{"formula": "SnGe", "sg": "P63mc", "xc": "GFN1-xTB (tight binding)", "remark": "without LO-TO splitting", "highest zone-center phonon [cm-1]": 235}
{"formula": "Ti2AuAg", "sg": "Pmm2", "xc": "MACE-MPA-0 (machine-learned potential)", "remark": "without LO-TO splitting", "highest zone-center phonon [cm-1]": 200}
{"formula": "Ca5Au4In", "sg": "P4/mmm", "xc": "SevenNet-0 (machine-learned potential)", "remark": "without LO-TO splitting", "highest zone-center phonon [cm-1]": 166}
{"formula": "Cd3PtAu2", "sg": "P4/mmm", "xc": "PBEsol", "remark": "without LO-TO splitting", "highest zone-center phonon [cm-1]": 160}
{"formula": "Zr6FeBi2", "sg": "P-62m", "xc": "PBEsol", "remark": "without LO-TO splitting", "highest zone-center phonon [cm-1]": 210}
{"formula": "Na2NiH4", "sg": "I4/mmm", "xc": "HSE06", "remark": "without LO-TO splitting", "highest zone-center phonon [cm-1]": 1506}
{"formula": "B2Al2AsSb3", "sg": "Fmm2", "xc": "PET-OMat-S (machine-learned potential)", "remark": "without LO-TO splitting", "highest zone-center phonon [cm-1]": 525}
{"formula": "Hf2Co3NiSi4", "sg": "C222", "xc": "SevenNet-l3i5 (machine-learned potential)", "remark": "without LO-TO splitting", "highest zone-center phonon [cm-1]": 485}